Computed values

HSE06 gives AgTlK2H4 [Imm2] an average distance from K to its 3 nearest neighbors of 2.903 Å.